[r2SCAN] IrSc₂Si (P2₁/m): density of states at the Fermi level = 0.45 per eV per atom